Simulation summary

Crystal & Symmetry & Functional & Result \\
\hline
Nb$_3$WCr$_8$ & P3m1 & r2SCAN & nearest neighbours (Cr–Cr) 2.38 Å; nearest neighbours (Nb–Cr) 2.79 Å; nearest neighbours (W–Cr) 2.79 Å \\
CsSe$_2$ & C2/c & r2SCAN+rVV10 & nearest neighbours (Se–Se) 2.40 Å; nearest neighbours (Cs–Se) 3.71 Å \\
Y$_6$SbAs$_2$Te$_3$ & C2/m & r2SCAN+rVV10 & nearest neighbours (Y–As) 2.84 Å; nearest neighbours (Y–Sb) 3.00 Å; nearest neighbours (Y–Te) 3.06 Å \\
SiI$_2$Br & C2/m & r2SCAN+rVV10 & nearest neighbours (Si–Br) 2.21 Å; nearest neighbours (Si–I) 2.44 Å \\
CaPt2Sb2 & P21/m & r2SCAN & nearest neighbours (Pt–Sb) 2.62 Å; nearest neighbours (Ca–Pt) 3.09 Å \\
PuRuAsH$_2$ & Cmcm & r2SCAN & nearest neighbours (Ru–H) 1.72 Å; nearest neighbours (Pu–H) 2.33 Å; nearest neighbours (Ru–As) 2.61 Å \\
YSc$_5$In$_3$ & P6$_3$/mcm & r2SCAN & nearest neighbours (Sc–In) 2.88 Å; nearest neighbours (Sc–Sc) 3.21 Å; nearest neighbours (Y–Y) 3.21 Å \\
Sc$_2$CuN & Cmcm & r2SCAN & nearest neighbours (Sc–N) 2.18 Å; nearest neighbours (Cu–Cu) 2.55 Å \\